DFT results

According to HSE06 ΔSCF on r²SCAN+rVV10 geometries, a surface Ga atom (bonded to 4 O, and to O of the adsorbate; 1.1 Å below the adsorbate-free surface's top heavy atom) beside the adsorbed product of the step O-WF5* + H2O → O-WF4(OH)* + HF (earlier: WF6 binds at O-H and loses F as HF) on a-InGaZnO4 with OH coverage of 6.9 nm⁻² (0.86 nm⁻² coverage) (remark: its lab check passed, but had no case like this; one small patch, and a learned potential made the glass; the surface is metastable, as it has a lower form; its calibration, in a metal, may not carry over; the product may have lower forms) has an EB(Ga 2p3/2) (adsorbate-free surface E_vac = 0, calibrated to one experimental line) of 1122.51 eV.